Calculated properties

| formula | space group | system | theory | remark | result |
|---|---|---|---|---|---|
| hexagonal ditantalum nitride(11-20) | P-31m | 5.3 Å film | GGA-PBEsol | - | surface energy per unit area 3.44 J/m2 |
| Al2As2GaP(001) | Immm | 22.7 Å film | v2-sregTM | - | density of states within about 0.2 eV of the Fermi energy 0.362 states/eV per atom |
| Ag2PRbS2Se2 | C2 | substitutional Zn on the Ag site (ZnAg), 1 in 8 | HSE | - | calculated largest gap near EF 0.997 eV; calculated energy separation between the highest filled and lowest empty states 0.997 eV; total spin moment per cell 1 Bohr magnetons; highest spin moment of any atom 0.291 Bohr magnetons |
| Sn2SrZn2(100) | P21/m | 14.0 Å film | r2SCAN+rVV10 | doubtful | density of states within about 0.2 eV of the Fermi energy 0.261 states/eV per atom |